Calculated properties

| crystal | system | method | remark | stable charge with the Fermi level at the VBM of monoclinic HfO2 [e] | stable charge with the Fermi level at the CBM of monoclinic HfO2 [e] |
|---|---|---|---|---|---|
| V_O–H pair near the monoclinic HfO$_2$(001)/amorphous SiO$_2$ heterointerface | 0.5 Å inside the m-HfO$_2$ layer, measured from interface 2 | r²SCAN | one site in one model; shallow levels aren't counted; the passivant doesn't stay bonded at the defect; includes a wider rearrangement of the stack; its depth differs with its charge | 3 | -1 |